[HSE06-D3//r2SCAN+rVV10] hexafluorobutadiene adsorbed on aminated monoclinic HfO2(001), with 3.8 bridging NH2 and 3.8 bridging OH per nm², coverage 0.95 per nm², reacted: split into C4F5 (on O) and F (on Hf), 1 C-F bond opened (remark: not checked against measurements; the surface is metastable, as it has a lower form; other products may be lower): reactive adsorption energy from the gas (negative if exothermic) = -2.11 eV